Calculated properties

## a-InGaZnO₄ (low density, 5.24 g/cc), Ga atom (neighbours O at 1.83, 1.84 and 1.89 Å; nearest metal Zn at 2.99 Å; 1.81 Å from the defect) with the most spin in its sphere at an O vacancy (charge +1; the missing O was bonded to 1 In, 2 Ga and 1 Zn; nearest metals Ga at 1.8 Å, Ga at 1.9 Å, In at 2.7 Å, Zn at 2.9 Å and Zn at 3.7 Å)
HSE06 on r²SCAN geometries results
remark: a learned potential made the glass; this form is never the stable one in HSE06
s-orbital spin population in the atom's PAW sphere: 0.096 electrons
p-projected spin density integrated over the atomic PAW sphere: 0.108 electrons
d-orbital spin population in the atom's PAW sphere: 0.006 electrons